Calculations on the reaction MoCp(CO)2(NO)* → Mo(CO)2(NO)* + (Cp)* on Mo(321) precovered with 1.8 (Cp) per nm² (lateral cell area: 1.67 nm²) with rev-vdW-DF2 (remark: the barrier may be far too high, as the path may not begin at the reactant's lowest pose) yield a TS Mo···C distance (bond cleavage) of 2.76 angstrom, a magnitude of the TS imaginary frequency with the slab atoms held fixed of 47 cm^-1, a q_Bader(ads) at the TS of -3.73 e and a ZPE(TS) − ZPE(reactant state) of -0.11 eV.